Computed values

[r²SCAN+rVV10] CdVO3Cl in Pnma: crystal density = 4.26 g/cm³, ΔE vs. competing phases = 16 meV per atom, cohesion energy = 4.76 eV/atom